Calculated properties

formula; space group; functional; electron effective mass [m_0]
Li2TlAsS4; I-42m; rev-vdW-DF2; 0.91
Pb4CdS5; I4/m; HISS; 0.23